Q: What does DFT-HSE06 give for the (110) surface of Fe3PtNi2 [P4/mmm] (5.5 Å film) (remark: doubtful: it includes the strain energy of another functional's geometry)?
A: The surface energy σ is 2.04 J m-2.

Task: estimate the EAM (force field) result for the (100) face of Ni4Pt4Co5 [I4/m, No. 87] (9.2 Å thin film).
Answer: surface energy σ 2.82 J m-2